DFT results

Calculations on the (010) surface of U2SbAsSe2 (P21/m) (6.0 Å film) with DFT-LDA yield a density of states within about 0.2 eV of the Fermi level of 2.614 states/eV per atom, a spin polarisation near the Fermi level of 95.71 % and a largest spin moment on one atom of 2.139 μB.
With hybrid DFT (HSE06), we obtain for the neutral point defect Va_Ta in TaIrRhZn (I-4m2) (vs. pure elements, 32 atoms/cell) (remark: doubtful: it includes the strain energy of another functional's geometry) a defect formation energy of 4.45 eV.